Calculated properties

Crystal, Space group, Case, Method, Remark, Isotropic hyperfine coupling constant of ¹⁸¹Ta [MHz]
zinc blende gallium(III) arsenide, -, "Ta substitutional on Ga (Ta(Ga)), charge 0, spin 1, about Td symmetry, nucleus: Ta with 4 As at 2.52 Å, part of the defect and with the most spin", HSE06, "transition-metal guests' couplings missed their lab check; much of the isotropic part may be the PAW potential's error; the PAW potential made test molecules' isotropic parts too large; the orbital term is left out, and may be large; the isotropic part lacks core polarization; in a test radical the isotropic part was over 25% off the all-electron value", -132
monoclinic HfO2, P21/c, "Ta on Hf's site next to interstitial H, charge +1, spin 1/2, about C1 symmetry, nucleus: Ta with 7 O at 2.06 to 2.19 Å and 1 H at 2.35 Å, part of the defect and with the most spin", HSE06, "transition-metal guests' couplings missed their lab check; this charge is never the stable one; much of the isotropic part may be the PAW potential's error; the PAW potential made test molecules' isotropic parts too large; the orbital term is left out, and may be large; the isotropic part lacks core polarization; in a test radical the isotropic part was over 25% off the all-electron value", -472